Computed values

BeNiPdO4 (Imma)
functional: r²SCAN+U
distance to the next valence band of its spin: 0.34 eV

Fe3(PO4)2·8H2O (C2/m)
functional: r²SCAN+U+rVV10
distance to the next valence band of its spin: 0.46 eV
distance to the valence top of the other spin: 0.00 eV

cubic IrMgO$_6$Sr$_2$ (Fm$\bar{3}$m)
functional: r²SCAN
distance to the next valence band of its spin: 0.36 eV

trigonal MnO$_6$TeTi (P$\bar{3}$1c)
functional: r²SCAN+U
distance to the next valence band of its spin: 0.10 eV

Li2CeMnS4 (Imma)
functional: r²SCAN
distance to the next valence band of its spin: 0.00 eV

K2Na3OsO6 (C2/m)
functional: r²SCAN
distance to the next valence band of its spin: 1.24 eV

triclinic Cs$_4$S$_6$SiTc (P1)
functional: r²SCAN+rVV10
distance to the next valence band of its spin: 0.16 eV

triclinic La$_4$O$_{20}$Ru$_2$Sr$_6$Zn$_3$ (P1)
functional: r²SCAN
distance to the next valence band of its spin: 0.23 eV

monoclinic PuSc$_2$Te$_6$Tl$_3$ (C2/m)
functional: r²SCAN+rVV10
distance to the next valence band of its spin: 0.34 eV

LiMn4O8 (P212121)
functional: r²SCAN+U
distance to the next valence band of its spin: 0.00 eV

GdYS3 (Pnma)
functional: r²SCAN
distance to the next valence band of its spin: 0.00 eV

monoclinic AgCuFeO$_4$ (C2/m)
functional: r²SCAN+U
distance to the next valence band of its spin: 0.21 eV

TlMnRuO6 (P312)
functional: r²SCAN
distance to the next valence band of its spin: 0.10 eV

Ti19O30 (P1)
functional: r²SCAN+U
distance to the next valence band of its spin: 0.04 eV

tetragonal F$_6$NaPdRb$_2$ (I4/mmm)
functional: r²SCAN
distance to the next valence band of its spin: 1.08 eV

Ni3TeO6 (R3)
functional: r²SCAN+U
distance to the next valence band of its spin: 0.00 eV

tetragonal Cl$_5$FRb$_2$V (I4mm)
functional: r²SCAN+U+rVV10
distance to the next valence band of its spin: 0.14 eV

Mo3N2Cl11 (Pca21)
functional: r²SCAN+U+rVV10
distance to the next valence band of its spin: 0.00 eV
distance to the valence top of the other spin: 0.56 eV

monoclinic Ag$_2$F$_2$O (C2/m)
functional: r²SCAN
distance to the next valence band of its spin: 0.00 eV

orthorhombic Ca$_2$MnSe$_3$ (Pnma)
functional: r²SCAN
distance to the next valence band of its spin: 0.00 eV

orthorhombic BaCrO$_4$Y (Pnma)
functional: r²SCAN+U
distance to the next valence band of its spin: 0.00 eV

monoclinic K$_2$PuTe$_4$Y (P2/m)
functional: r²SCAN+rVV10
distance to the next valence band of its spin: 0.09 eV

orthorhombic Cu$_3$FeTe$_4$Tl$_2$ (C222)
functional: r²SCAN+rVV10
distance to the next valence band of its spin: 0.04 eV

triclinic Fe$_{14}$O$_{39}$Sr$_{14}$ (P1)
functional: r²SCAN+U
distance to the next valence band of its spin: 0.22 eV

orthorhombic BCrO$_4$Sn (Pnma)
functional: r²SCAN+U
distance to the next valence band of its spin: 0.42 eV

CsCrP2Se2S5 (C2)
functional: r²SCAN+rVV10
distance to the next valence band of its spin: 0.17 eV

tetragonal Ba$_4$Cu$_2$Nd$_2$O$_9$ (P$\bar{4}$n2)
functional: r²SCAN
distance to the next valence band of its spin: 0.00 eV

monoclinic InIr$_2$O$_6$ (P2$_1$/m)
functional: r²SCAN
distance to the next valence band of its spin: 0.00 eV

monoclinic Br$_3$MoO (P2$_1$/c)
functional: r²SCAN+U+rVV10
distance to the next valence band of its spin: 0.00 eV

Tl2CoBr4 (P21/m)
functional: r²SCAN+U+rVV10
distance to the next valence band of its spin: 0.02 eV

trigonal Cl$_7$TeZr$_3$ (P3m1)
functional: r²SCAN+rVV10
distance to the next valence band of its spin: 0.00 eV

monoclinic O$_6$Sr$_2$TmW (C2/m)
functional: r²SCAN+U
distance to the next valence band of its spin: 2.34 eV